Computed values

RPBE at r2SCAN's lattice run on zinc-blende GaAs [F-43m], Be on Ga's site next to S on As's site, charge 0, C3v symmetry finished: Be-S bond distance at the defect in the 64-site cell with one k-point = 2.227 Å